Computed values

At the HSE06 + one-dimensional multiphonon theory level, a N atom occupying an O lattice site in hexagonal lanthanum oxide (net spin moment: 1 μB for charge +4, 2 μB for charge +3, metastable defect configuration for charge +4) (remark: may be a broken-symmetry spin state; one charge is never the lowest (negative U); the carrier changes its orbital on the way; the host also self-traps holes; other routes probably dominate; the repulsion is overstated; such values missed their lab check badly, and real capture can be far faster) shows a direct multiphonon-emission cross section for valence-band hole capture at 300 K, q = +3 of 5.5e-24 cm², a direct multiphonon-emission cross section for valence-band hole capture at 450 K, q = +3 of 1.3e-22 cm², a Cp (300 K, direct multiphonon capture, defect charge q = +3 before capture) of 4.3e-17 cm³/s and an Ea of the hole-capture cross-section σp(T) around 300 K (initial charge state q = +3) of 0.23 eV.
At the DD-r2SCAN + one-dimensional multiphonon theory with HSE06 coupling level, Mo on Zn's site in wurtzite ZnO (P63mc) (net spin 1 μB at charge +3 and 2 μB at charge +2) (remark: other routes probably dominate; the repulsion is overstated; such values missed their lab check badly, and real capture can be far faster) shows a direct multiphonon-emission cross section for valence-band hole capture at 300 K, q = +2 of 2.8e-23 cm².
According to HISS + one-dimensional multiphonon theory with HSE06 coupling, a Fe interstitial in monoclinic hafnium oxide (N↑ − N↓ equivalent to 3 μB at q = +1 and 2 μB at q = 0) (remark: one vibration describes it poorly; from an extrapolated curve; near or past the s-wave limit, so it only shows fast capture; such values missed their lab check badly, and real capture can be far faster) has a direct NMP electron capture cross section, 300 K, charge state +1 of 2.7e-13 cm².
At the HISS + one-dimensional multiphonon theory with HSE06 coupling level, interstitial C next to interstitial H in 4H-SiC (P63mc) (net spin 1 μB at charge 0 and 0 μB at charge -1, in a metastable form at charge -1) (remark: such values missed their lab check badly, and real capture can be far faster) shows a direct NMP electron capture cross section, 300 K, charge state 0 of 5.4e-16 cm².
At the HISS + one-dimensional multiphonon theory with HSE06 coupling level, the complex formed by a H interstitial and a Ta atom occupying a Hf lattice site in ordered Hf0.5Zr0.5O2 (Pc) (net spin moment: 0 μB for charge 0, 1 μB for charge -1, metastable defect configuration for charge -1) (remark: from an extrapolated curve; such values missed their lab check badly, and real capture can be far faster) shows a direct NMP electron capture cross section, 300 K, charge state 0 of 3.1e-15 cm².
According to r2SCAN + one-dimensional multiphonon theory with HSE06 coupling, a N atom occupying an O lattice site in α-quartz germanium dioxide (N↑ − N↓ equivalent to 1 μB at q = 0 and 0 μB at q = -1) (remark: other routes probably dominate; such values missed their lab check badly, and real capture can be far faster) has a direct NMP electron capture cross section, 300 K, charge state 0 of 5.9e-18 cm².
At the HISS + one-dimensional multiphonon theory with HSE06 coupling level, the complex formed by a S substitutional and a C substitutional in diamond cubic silicon (Fd-3m) (N↑ − N↓ equivalent to 1 μB at q = +1 and 0 μB at q = 0) (remark: from an extrapolated curve; other routes probably dominate; such values missed their lab check badly, and real capture can be far faster) shows a direct multiphonon-emission cross section for valence-band hole capture at 300 K, q = 0 of 2e-18 cm².
At the HISS + one-dimensional multiphonon theory with HSE06 coupling level, the complex formed by a Zn monovacancy and a Ga antisite on the Zn site in IGZO (P2/m) (cation-ordered structure, total magnetic moment 1 μB for q = +2 and 0 μB for q = +1) (remark: one charge is never the lowest (negative U); depends on where the coupling is taken; such values missed their lab check badly, and real capture can be far faster) shows a direct multiphonon-emission cross section for valence-band hole capture at 300 K, q = +1 of 2.3e-18 cm².
At the HISS + one-dimensional multiphonon theory with HSE06 coupling level, a Ga antisite on the As site in zinc-blende gallium arsenide (N↑ − N↓ equivalent to 0 μB at q = 0 and 1 μB at q = -1) (remark: the spin is unsure; from an extrapolated curve; such values missed their lab check badly, and real capture can be far faster) shows a direct NMP electron capture cross section, 300 K, charge state 0 of 6.2e-18 cm².
According to r2SCAN + one-dimensional multiphonon theory with HSE06 coupling, a H interstitial in boron nitride (F-43m) (net spin moment: 1 μB for charge 0, 0 μB for charge -1, metastable defect configuration for charge 0) (remark: from an extrapolated curve; other routes probably dominate; such values missed their lab check badly, and real capture can be far faster) has a direct multiphonon-emission cross section for valence-band hole capture at 300 K, q = -1 of 2.6e-17 cm².
According to r2SCAN + one-dimensional multiphonon theory with HSE06 coupling, a Cr atom occupying a Zn lattice site in sphalerite (zinc sulfide) (N↑ − N↓ equivalent to 3 μB at q = +1 and 4 μB at q = 0) (remark: from an extrapolated curve; such values missed their lab check badly, and real capture can be far faster) has a direct multiphonon-emission cross section for valence-band hole capture at 300 K, q = 0 of 3.2e-16 cm².
At the r2SCAN + one-dimensional multiphonon theory with HSE06 coupling level, Mg on Ga's site next to a vacancy of Ga in beta-Ga2O3 (C2/m) (on the Ga site with 4 O neighbours at a mean 1.84 Å and the Ga site with 6 O neighbours at a mean 2.00 Å, net spin 1 μB at charge +1 and 2 μB at charge 0, in a metastable form at charge +1 and 0) (remark: the same atoms are lower as another defect; may be a broken-symmetry spin state; one charge is never the lowest (negative U); the pair isn't bound at some charges; the carrier changes its orbital on the way; the host also self-traps holes; from an extrapolated curve; such values missed their lab check badly, and real capture can be far faster) shows a direct multiphonon-emission cross section for valence-band hole capture at 300 K, q = 0 of 2.1e-16 cm².
According to HSE06 + one-dimensional multiphonon theory, a Co atom occupying a Ti lattice site in tetragonal strontium titanate (I4/mcm) (N↑ − N↓ equivalent to 2 μB at q = +1 and 1 μB at q = 0) (remark: the same atoms are lower as another defect; the spin is unsure; depends on the cell's size; may include a distortion of the host itself; such values missed their lab check badly, and real capture can be far faster) has a direct multiphonon-emission cross section for valence-band hole capture at 300 K, q = 0 of 3.7e-16 cm², a direct multiphonon-emission cross section for valence-band hole capture at 150 K, q = 0 of 4e-16 cm², a direct multiphonon-emission cross section for valence-band hole capture at 450 K, q = 0 of 3.7e-16 cm², a Cp (300 K, direct multiphonon capture, defect charge q = 0 before capture) of 2.4e-09 cm³/s and an Ea of the hole-capture cross-section σp(T) around 300 K (initial charge state q = 0) of 0.00 eV.
According to r2SCAN + one-dimensional multiphonon theory with HSE06 coupling, an Ir atom occupying a Ti lattice site in rutile (titanium dioxide) (N↑ − N↓ equivalent to 2 μB at q = +1 and 1 μB at q = 0) (remark: depends on the cell's size; the host also self-traps holes; depends on where the coupling is taken; such values missed their lab check badly, and real capture can be far faster) has a direct multiphonon-emission cross section for valence-band hole capture at 300 K, q = 0 of 6.7e-16 cm².
At the HSE06 + one-dimensional multiphonon theory level, a Ga atom occupying a Zr lattice site in m-zirconia (N↑ − N↓ equivalent to 1 μB at q = 0 and 0 μB at q = -1) (remark: the same atoms are lower as another defect; the host also self-traps holes; from an extrapolated curve; near or past the s-wave limit, so it only shows fast capture; such values missed their lab check badly, and real capture can be far faster) shows a direct multiphonon-emission cross section for valence-band hole capture at 300 K, q = -1 of 4.5e-13 cm², a direct multiphonon-emission cross section for valence-band hole capture at 150 K, q = -1 of 8.7e-13 cm², a direct multiphonon-emission cross section for valence-band hole capture at 450 K, q = -1 of 3.1e-13 cm², a Cp (300 K, direct multiphonon capture, defect charge q = -1 before capture) of 2.9e-06 cm³/s and an Ea of the hole-capture cross-section σp(T) around 300 K (initial charge state q = -1) of -0.02 eV.
At the r2SCAN + one-dimensional multiphonon theory with HSE06 coupling level, an Au atom occupying a Sn lattice site in rutile tin dioxide (P42/mnm) (N↑ − N↓ equivalent to 0 μB at q = +1 and 1 μB at q = 0) (remark: the carrier changes its orbital on the way; from an extrapolated curve; such values missed their lab check badly, and real capture can be far faster) shows a direct NMP electron capture cross section, 300 K, charge state +1 of 4.1e-15 cm².
According to HISS + one-dimensional multiphonon theory with HSE06 coupling, a H interstitial in theta-alumina (N↑ − N↓ equivalent to 0 μB at q = +1 and 1 μB at q = 0) (remark: one charge is never the lowest (negative U); the carrier changes its orbital on the way; such values missed their lab check badly, and real capture can be far faster) has a direct multiphonon-emission cross section for valence-band hole capture at 300 K, q = 0 of 1.4e-17 cm².
According to HSE06 + one-dimensional multiphonon theory, the complex formed by a Ge atom occupying a Ga lattice site and a F atom occupying a N lattice site in wurtzite gallium nitride (N↑ − N↓ equivalent to 1 μB at q = +2 and 0 μB at q = +1) (remark: one charge is never the lowest (negative U); the pair isn't bound at some charges; such values missed their lab check badly, and real capture can be far faster) has a direct multiphonon-emission cross section for valence-band hole capture at 300 K, q = +1 of 1.3e-17 cm², a direct multiphonon-emission cross section for valence-band hole capture at 150 K, q = +1 of 1.9e-18 cm², a direct multiphonon-emission cross section for valence-band hole capture at 450 K, q = +1 of 3.5e-17 cm², a Cp (300 K, direct multiphonon capture, defect charge q = +1 before capture) of 1.3e-10 cm³/s and an Ea of the hole-capture cross-section σp(T) around 300 K (initial charge state q = +1) of 0.07 eV.
According to HSE06 + one-dimensional multiphonon theory, interstitial N in wurtzite aluminum nitride (P63mc) (N↑ − N↓ equivalent to 2 μB at q = +1 and 1 μB at q = 0) (remark: from an extrapolated curve; other routes probably dominate; such values missed their lab check badly, and real capture can be far faster) has a direct NMP electron capture cross section, 300 K, charge state +1 of 1.1e-22 cm², a direct NMP electron capture cross section, 150 K, charge state +1 of 2.9e-23 cm², a direct NMP electron capture cross section, 450 K, charge state +1 of 9.6e-22 cm², a direct multiphonon rate coefficient for electron capture at T = 300 K into the defect with initial charge q = +1 of 2.4e-15 cm³/s and a local Arrhenius activation energy of the electron-capture cross-section σn at about 300 K, trap charge +1 before capture of 0.10 eV.
According to HSE06 + one-dimensional multiphonon theory, a vacancy of Zr in ZrSiO4 (I41/amd) (net spin 0 μB at charge -2 and 1 μB at charge -3) (remark: a lower electronic state was found; one charge is never the lowest (negative U); the carrier changes its orbital on the way; one vibration describes it poorly; near or past the s-wave limit, so it only shows fast capture; such values missed their lab check badly, and real capture can be far faster) has a direct multiphonon-emission cross section for valence-band hole capture at 300 K, q = -3 of 4.6e-13 cm², a direct multiphonon-emission cross section for valence-band hole capture at 150 K, q = -3 of 9.8e-13 cm², a direct multiphonon-emission cross section for valence-band hole capture at 450 K, q = -3 of 3.2e-13 cm², a Cp (300 K, direct multiphonon capture, defect charge q = -3 before capture) of 2.7e-06 cm³/s and an Ea of the hole-capture cross-section σp(T) around 300 K (initial charge state q = -3) of -0.03 eV.
According to HISS + one-dimensional multiphonon theory with HSE06 coupling, a Sc atom occupying a Ce lattice site in ceria (CeO2) (Fm-3m) (N↑ − N↓ equivalent to 2 μB at q = +1 and 1 μB at q = 0) (remark: the same atoms are lower as another defect; the carrier changes its orbital on the way; from an extrapolated curve; such values missed their lab check badly, and real capture can be far faster) has a direct multiphonon-emission cross section for valence-band hole capture at 300 K, q = 0 of 1.7e-14 cm².
At the r2SCAN + one-dimensional multiphonon theory with HSE06 coupling level, an In antisite on the P site in zinc-blende indium phosphide (F-43m) (N↑ − N↓ equivalent to 3 μB at q = +1 and 2 μB at q = 0) (remark: such values missed their lab check badly, and real capture can be far faster) shows a direct multiphonon-emission cross section for valence-band hole capture at 300 K, q = 0 of 2.5e-15 cm².
At the DD-r2SCAN + one-dimensional multiphonon theory with HSE06 coupling level, a Sb atom occupying a Ga lattice site in 3C-gallium phosphide (N↑ − N↓ equivalent to 0 μB at q = 0 and 1 μB at q = -1) (remark: from an extrapolated curve; such values missed their lab check badly, and real capture can be far faster) shows a direct NMP electron capture cross section, 300 K, charge state 0 of 8.3e-15 cm².
According to HISS + one-dimensional multiphonon theory with HSE06 coupling, a vacancy of As in zinc-blende AlAs (F-43m) (net spin 1 μB at charge 0 and 0 μB at charge -1) (remark: one charge is never the lowest (negative U); from an extrapolated curve; other routes probably dominate; such values missed their lab check badly, and real capture can be far faster) has a direct multiphonon-emission cross section for valence-band hole capture at 300 K, q = -1 of 5.1e-22 cm².
According to DD-r2SCAN + one-dimensional multiphonon theory with HSE06 coupling, the complex formed by an In monovacancy and a N atom occupying an O lattice site in cubic indium oxide (In sublattice position coordinated by 6 O atoms, mean separation 2.19 Å, total spin magnetization 0 μB (charge state +2), 1 μB (charge state +1)) (remark: it has rearranged away from the named sites; one charge is never the lowest (negative U); from an extrapolated curve; other routes probably dominate; such values missed their lab check badly, and real capture can be far faster) has a direct NMP electron capture cross section, 300 K, charge state +2 of 1.1e-15 cm².